{"formula": "TaMoAsSb", "sg": "Imm2", "xc": "r²SCAN", "formation enthalpy [eV/atom]": -0.08}
{"formula": "MnN2Ni", "sg": "I-42d, #122", "xc": "AM05", "remark": "doubtful: it includes the strain energy of another functional's geometry", "formation enthalpy [eV/atom]": -0.31}
{"formula": "Br6Ta2Zn", "sg": "C2/m, #12", "xc": "r2SCAN+D3(BJ)", "formation enthalpy [eV/atom]": -0.95}
{"formula": "Cs2InCl5", "sg": "P4/mmm", "xc": "r²SCAN", "formation enthalpy [eV/atom]": -1.90}